Calculated properties

[r²SCAN] rhombohedral Ba2Cu13La2 (R-3m): density = 6.14 g/cm³, energy above competing phases = 50 meV/atom, cohesive energy = 3.74 eV/atom, states at Fermi level = 0.46 per eV per atom
[r2SCANh] monoclinic Ba3HgIr4K8O16 (C2): density = 5.52 g/cm³, energy above competing phases = 65 meV/atom
[r2SCAN+U] monoclinic O48SbW12Y11 (Cm): density = 7.25 g/cm³, energy above competing phases = 89 meV/atom
[r²SCAN] CuAlSi2P4 (P-42m): density = 3.05 g/cm³, energy above competing phases = 36 meV/atom, cohesive energy = 4.17 eV/atom